DFT results

1. Al3GaPd4 in R3, no. 146, Al(Ga) (q = 0), 32-atom cell, from the pure elements: r2SCAN+SOC (remark: doubtful: it includes the strain energy of another functional's geometry) formation enthalpy -0.56 eV
2. Ir4La2GeSi3 in P-4m2, no. 115, Ir(i) (q = 0), 30-atom cell, from the pure elements: BEEF-vdW (remark: doubtful: it includes the strain energy of another functional's geometry) formation enthalpy 2.76 eV
3. Au3Ag2In4 in P3m1, neutral In-on-Ag antisite (10-fold site), 36-atom cell, from the pure elements: r2SCAN+SOC (remark: doubtful: it includes the strain energy of another functional's geometry) formation enthalpy -0.71 eV
4. AuPt5Ca8 in I-4, no. 82, V(Ca) (q = 0) (site 1 of 2), 28-atom cell, from the pure elements: r²SCAN formation enthalpy 1.72 eV
5. TaW3S2Se6 in P-6m2, neutral Se-on-S antisite, 48-atom cell, from the pure elements: optPBE-vdW (remark: doubtful: it includes the strain energy of another functional's geometry) formation enthalpy 0.58 eV
6. Mo3ZrS7Te in P3m1, no. 156, V(S) (q = 0) (site 6 of 7), 36-atom cell, from the pure elements: r2SCAN+rVV10 (remark: doubtful: it includes the strain energy of another functional's geometry) formation enthalpy 3.60 eV
7. TiNa4O4 in P-1, no. 2, H(i) (q = 0), 36-atom cell, from the pure elements: HSE (remark: doubtful: it includes the strain energy of another functional's geometry) formation enthalpy 2.00 eV
8. VTa4HfC4 in R-3m, no. 166, v(Ta) (q = 0) (site 1 of 2), 40-atom cell, from the pure elements: r²SCAN formation enthalpy 5.76 eV
9. Ta3WMo8 in P1, neutral Ta vacancy (site 1 of 3), 24-atom cell, from the pure elements: PET-OMat-S (machine-learned potential) formation enthalpy 3.95 eV
10. RuSrGe3 in P6_3/mmc, no. 194, Ge(i) (q = 0), 30-atom cell, from the pure elements: r²SCAN formation enthalpy 3.20 eV
11. Zn8S3Se4Te in Pm, no. 6, Se(i) (q = 0), 32-atom cell, from the pure elements: r2SCAN+D4 formation enthalpy 2.54 eV
12. β-NaN3, O(i) (q = 0), 32-atom cell, N-rich: DFT-LDA (remark: doubtful: it includes the strain energy of another functional's geometry) formation enthalpy -0.02 eV
13. La6GeP2Te3 in P-1, neutral La vacancy (next to 2 Ge, 1 P and 3 Te), 36-atom cell, from the pure elements: DFT-LDA formation enthalpy 4.40 eV
14. AgPt3La2Si4 in P-4m2, no. 115, V(Si) (q = 0) (site 1 of 3), 40-atom cell, from the pure elements: MS1 (remark: doubtful: it includes the strain energy of another functional's geometry) formation enthalpy 2.04 eV
15. InAl4P5 in I-4m2, neutral In vacancy, 50-atom cell, from the pure elements: GGA-PBEsol formation enthalpy 3.90 eV
16. Cu4NiZr in F-43m, no. 216, V(Zr) (q = 0), 24-atom cell, from the pure elements: r²SCAN formation enthalpy 3.98 eV
17. Ga3Pt4Sr2Sb in P-4m2, no. 115, V(Pt) (q = 0) (site 1 of 3), 30-atom cell, from the pure elements: SOGGA (remark: doubtful: it includes the strain energy of another functional's geometry) formation enthalpy 1.29 eV
18. ZnHg2CdTe4 in P1, no. 1, Te(i) (q = 0), 32-atom cell, from the pure elements: r²SCAN formation enthalpy 1.52 eV
19. Y2ScGa2 in P4/mbm, neutral Ga vacancy, 30-atom cell, from the pure elements: GGA-PBEsol formation enthalpy 2.18 eV
20. Ni6Pd2CoFe3 in Pm, no. 6, Co(Pd) (q = 0) (next to 4 Fe, 6 Ni and 2 Pd), 24-atom cell, from the pure elements: r²SCAN formation enthalpy 0.08 eV
21. In3Ir in Cmcm, no. 63, V(In) (q = 0) (3-fold site), 24-atom cell, In-rich: r²SCAN formation enthalpy 1.45 eV
22. SnZrGe2O7 in C2, neutral Sn interstitial, 33-atom cell, from the pure elements: r²SCAN formation enthalpy 3.70 eV
23. In3CuAg12 in P4/mmm, no. 123, In(i) (q = 0), 32-atom cell, from the pure elements: r2SCAN+rVV10 (remark: doubtful: it includes the strain energy of another functional's geometry) formation enthalpy 2.64 eV
24. SnCdPb2Se4 in P2/m, no. 10, Se(Cd) (q = 0), 32-atom cell, from the pure elements: DFT-LDA (remark: doubtful) formation enthalpy 1.76 eV